First-principles data

Formula; Case; Theory; Remark; Result
hydroxylated β-Ga₂O₃(010) with a terminal-OH coverage of 5.8 per nm² and a bridging-OH coverage of 5.8 per nm²; reaction O-H* + Sn(OMe)4 → O-Sn(OMe)3* + MeOH (first ligand exchange), lateral cell area of 1.37 nm²; rev-vdW-DF2//r2SCAN+rVV10; "r2SCAN+rVV10 missed its lab check on barriers; a higher saddle may lie on the way"; "ETS − E(separated reactants) -1.91 eV; activation energy of the reverse reaction starting from the adsorbed products 0.02 eV"
Si₄₂C₁₀O₆₄ model of amorphous silicon oxycarbide containing 9 at.% carbon and no hydrogen; reaction Si-C + CH3OH → Si-OCH3 + H-C of one molecule with one Si-C bond, Si–C 1.92 Å, one bond taken as typical, target Si linked to 2 O and 2 C, outgoing C linked to 4 Si at 100°/110°/113° to the bond; PBE0-D3(BJ) on r2SCAN+rVV10 geometries; "barely checked against measurements; the glass is a bond-switching model; probably about 0.2 eV too low, to judge by coupled cluster on molecules"; "energy of the transition state with respect to the separated reactants (free molecule and glass) 3.28 eV; activation energy relative to the molecule's lowest-energy state next to the bond 3.85 eV"
amorphous SiO2 of low density; reaction Si-O + H2 → Si-H + H-O of one molecule with one Si-O bond, at one 1.62 Å bond picked as typical, with the attacked Si bonded to 4 O, and the leaving O to 2 Si at an angle of 129° to the bond; PBE0-D3(BJ) on r2SCAN+rVV10 geometries; "barely checked against measurements; the glass is a bond-switching model; probably about 0.2 eV too low, to judge by coupled cluster on molecules"; "energy of the transition state with respect to the separated reactants (free molecule and glass) 2.48 eV; activation energy relative to the molecule's lowest-energy state next to the bond 2.60 eV"
Ge(111) covered by 1 ML H (one per top Ge atom); etch step I(g) → I (on the site's own Ge), with none of the surface's bonds parted (the first reaction of I• near the Ge-Ge back bond of (*Ge)3GeI), A = 1.25 nm² per surface cell; RPBE//r2SCAN+rVV10; "r2SCAN+rVV10 missed its lab check on barriers; a barrierless path may exist; a lower path may exist; another bond may react more easily; its electronic state is in doubt; semilocal DFT tends to lower or remove radicals' barriers; the saddle may be that of another motion; without the halogen atom's spin-orbit coupling"; ETS − E_separated reactants 0.15 eV
SrTiO₃ (amorphous); reaction Ti-O + NH3 → Ti-NH2 + H-O of one molecule with one Ti-O bond, one typical site, d(Ti–O) = 1.78 Å, ∠Ti–O–X = 99°, 108° and 133° to this bond, attacked Ti coordination 4 O, leaving O coordination 1 Ti + 3 Sr; PBE0-D3(BJ) on r2SCAN+rVV10 geometries; "barely checked against measurements; a learned potential made the glass; other bonds change too; probably about 0.2 eV too low, to judge by coupled cluster on molecules; the search is unsure in glasses with a metal; the attacked bond doesn't fully break"; energy of the transition state with respect to the separated reactants (free molecule and glass) 1.72 eV
SiO₂ (amorphous, Si:OH = 6:1, model formula Si₃₆O₇₅H₆); reaction Si-O + H2S → Si-SH + H-O of one molecule with one Si-O bond, average of 3 typical bonds; r2SCAN+rVV10; "barely checked against measurements; the glass is a bond-switching model; probably about 0.2 eV too low, to judge by coupled cluster on molecules; at some sites the attacked bond doesn't fully break"; "energy of the transition state with respect to the separated reactants (free molecule and glass) 2.21 eV; activation energy relative to the molecule's lowest-energy state next to the bond 2.36 eV"
LaAlO₃ (amorphous); reaction Al-O + H2O → Al-OH + H-O of one molecule with one Al-O bond, min. found across such bonds; r2SCAN on r2SCAN+rVV10 geometries; "barely checked against measurements; a learned potential made the glass; probably about 0.2 eV too low, to judge by coupled cluster on molecules; the search is unsure in glasses with a metal; the molecule may have easier ways to react; the attacked bond doesn't fully break; the energy may include a settling of the glass"; energy of the transition state with respect to the separated reactants (free molecule and glass) -0.11 eV
borophosphosilicate glass (Si₂₈B₆P₄O₇₅, B:P:Si = 3:2:14); reaction B-O + HBr → B-Br + H-O of one molecule with one B-O bond, attack at B 3-fold coordinated by O, leaving O linked to 1 B and 1 Si with a 134° bond angle, one 1.35 Å bond chosen for low product energy; r2SCAN+rVV10; "barely checked against measurements; the glass is a bond-switching model; probably about 0.2 eV too low, to judge by coupled cluster on molecules; the attacked bond doesn't fully break"; "energy of the transition state with respect to the separated reactants (free molecule and glass) 0.75 eV; activation energy relative to the molecule's lowest-energy state next to the bond 0.63 eV"
MgSiO₃ (amorphous); reaction Si-O + H2 → Si-H + H-O of one molecule with one Si-O bond, attack on Si with 4 O ligands, at one bond of length 1.56 Å selected for a low TS, leaving O attached to 1 Si and 1 Mg at 144° relative to the bond; r2SCAN+rVV10; "barely checked against measurements; a learned potential made the glass; probably about 0.2 eV too low, to judge by coupled cluster on molecules; the search is unsure in glasses with a metal; the attacked bond doesn't fully break"; energy of the transition state with respect to the separated reactants (free molecule and glass) 1.65 eV
TiO₂ (amorphous); reaction Ti-O + CH3OH → Ti-OCH3 + H-O of one molecule with one Ti-O bond, min. found across such bonds; PBE0-D3(BJ) on r2SCAN+rVV10 geometries; "barely checked against measurements; a learned potential made the glass; probably about 0.2 eV too low, to judge by coupled cluster on molecules; the search is unsure in glasses with a metal; the molecule may have easier ways to react; the attacked bond doesn't fully break"; energy of the transition state with respect to the separated reactants (free molecule and glass) 0.11 eV
As₂Se₃ (amorphous); reaction Se-Se + HF → Se-F + H-Se of one molecule with one Se-Se bond, one bond chosen as typical (2.33 Å), attacked Se coordinated by 1 Se and 1 As, leaving Se by 1 Se and 1 As, angle to the bond 103°; PBE0-D3(BJ) on r2SCAN+rVV10 geometries; "barely checked against measurements; a learned potential made the glass; probably about 0.2 eV too low, to judge by coupled cluster on molecules; the highest of 2 saddles"; "energy of the transition state with respect to the separated reactants (free molecule and glass) 2.18 eV; activation energy relative to the molecule's lowest-energy state next to the bond 2.62 eV"
WO₃ (amorphous); reaction W-O + H2 → W-H + H-O of one molecule with one W-O bond, representative 1.69 Å W–O bond, attacked W with 5 O neighbours, leaving O with 1 W neighbours; rev-vdW-DF2 on r2SCAN+rVV10 geometries; "barely checked against measurements; a learned potential made the glass; its cells are open ones, with large voids; probably about 0.2 eV too low, to judge by coupled cluster on molecules; the search is unsure in glasses with a metal; reducing the cations instead may be far more favourable; the attacked bond doesn't fully break"; "energy of the transition state with respect to the separated reactants (free molecule and glass) 1.75 eV; activation energy relative to the molecule's lowest-energy state next to the bond 1.80 eV"